DFT results

Task: estimate the r2SCAN+U result for Li at an interstitial site in monoclinic MnCo4Ba5O14 (space group No. 4).
Answer: binding energy of a single interstitial Li atom 2.10 eV, insertion voltage V_ins (one Li atom added) 2.10 V, effective volume of one added lithium atom 7.4 Å³ and total magnetic moment of the cell with one extra Li atom relative to the pristine cell -1 Bohr magnetons

Task: estimate the r²SCAN result for Li at an interstitial site in monoclinic RhTa5 (space group No. 12).
Answer: binding energy of a single interstitial Li atom -3.15 eV, insertion voltage V_ins (one Li atom added) -3.15 V, effective volume of one added lithium atom 12.0 Å³ and total magnetic moment of the cell with one extra Li atom relative to the pristine cell 0.00 Bohr magnetons

Q: What does r²SCAN give for Li at an interstitial site in rhombohedral IrO3 (space group No. 167)?
A: The binding energy of a single interstitial Li atom is 3.81 eV, the insertion voltage V_ins (one Li atom added) is 3.81 V, the effective volume of one added lithium atom is 7.9 Å³ and the total magnetic moment of the cell with one extra Li atom relative to the pristine cell is 0.00 Bohr magnetons.

Q: What does r²SCAN give for Li at an interstitial site in tetragonal BeZnGe2N4 (space group No. 82) (remark: may include the filling of a band)?
A: The binding energy of a single interstitial Li atom is -2.32 eV and the insertion voltage V_ins (one Li atom added) is -2.32 V.

Task: estimate the r²SCAN result for Li at an interstitial site in orthorhombic SnSc2Sb (space group No. 63).
Answer: binding energy of a single interstitial Li atom -0.21 eV, insertion voltage V_ins (one Li atom added) -0.21 V, effective volume of one added lithium atom 10.3 Å³ and total magnetic moment of the cell with one extra Li atom relative to the pristine cell 0.00 Bohr magnetons

Task: estimate the r²SCAN result for Li at an interstitial site in epsilon-CoSi.
Answer: binding energy of a single interstitial Li atom -4.12 eV, insertion voltage V_ins (one Li atom added) -4.12 V, effective volume of one added lithium atom 11.1 Å³ and total magnetic moment of the cell with one extra Li atom relative to the pristine cell 0.00 Bohr magnetons

Q: What does r²SCAN give for Li at an interstitial site in orthorhombic Nb8SrO14 (space group No. 55) (remark: may include the filling of a band)?
A: The binding energy of a single interstitial Li atom is 1.49 eV and the insertion voltage V_ins (one Li atom added) is 1.49 V.

Task: estimate the r²SCAN result for Li at an interstitial site in WC-type VN.
Answer: binding energy of a single interstitial Li atom -3.31 eV, insertion voltage V_ins (one Li atom added) -3.31 V, effective volume of one added lithium atom 6.7 Å³ and total magnetic moment of the cell with one extra Li atom relative to the pristine cell 0.00 Bohr magnetons

Q: What does r2SCAN+rVV10 give for interstitial Li in MgZn4Te5 (space group P3m1) (remark: may include the filling of a band)?
A: The binding energy of a single interstitial Li atom is -0.51 eV and the insertion voltage V_ins (one Li atom added) is -0.51 V.

Q: What does r²SCAN give for Li at an interstitial site in hexagonal Hf5Sc (space group No. 189)?
A: The binding energy of a single interstitial Li atom is -2.53 eV, the insertion voltage V_ins (one Li atom added) is -2.53 V, the effective volume of one added lithium atom is 13.2 Å³ and the total magnetic moment of the cell with one extra Li atom relative to the pristine cell is 0.00 Bohr magnetons.

Task: estimate the r²SCAN result for Li at an interstitial site in GGG (Ga5Gd3O12) (remark: may include the filling of a band).
Answer: binding energy of a single interstitial Li atom -1.68 eV and insertion voltage V_ins (one Li atom added) -1.68 V

Q: What does r2SCAN+rVV10 give for Li at an interstitial site in cubic ordered Mg0.25Cd0.75Te (space group No. 215)?
A: The binding energy of a single interstitial Li atom is -0.16 eV, the insertion voltage V_ins (one Li atom added) is -0.16 V, the effective volume of one added lithium atom is 21.4 Å³ and the total magnetic moment of the cell with one extra Li atom relative to the pristine cell is 0.00 Bohr magnetons.

Q: What does r2SCAN+rVV10 give for interstitial Li in Mg2TeSe (space group R3m) (remark: may include the filling of a band)?
A: The binding energy of a single interstitial Li atom is -0.47 eV and the insertion voltage V_ins (one Li atom added) is -0.47 V.